Simulation summary

1. MnSrSbF (P4/nmm), +3% uniaxial strain along [001]: DFT-PBEsol average lateral strain -0.934 %
2. NbZrPb2O6 (P4/mmm), +3% uniaxial strain along [110]: DFT-PBEsol average lateral strain -1.073 %